Calculated properties

indium zinc oxide (amorphous, 1 In per 2 Zn), O atom (bonded to 2 In and 2 Zn; 3.89 Å from the defect) at interstitial H (charge -1; as a hydroxyl; nearest metals Zn at 2.4 Å, Zn at 2.5 Å, Zn at 2.5 Å, Zn at 2.5 Å and In at 3.1 Å) by r2SCAN (remark: not checked against measurements; a learned potential made the glass; it may ionize in a larger cell; metals trap two of the electrons, and in HSE06 such forms are almost never as stable as charge +1; includes a lasting rearrangement of the glass; without the cell's charged background, about 0.2 eV higher per unit of positive charge; with the core hole its sign may differ) → O 1s BE shift (initial state only) vs. mean O BE of the defect-free film 0.06 eV, initial-state O 1s core-level binding energy shift relative to the same atom in the defect-free structure 0.08 eV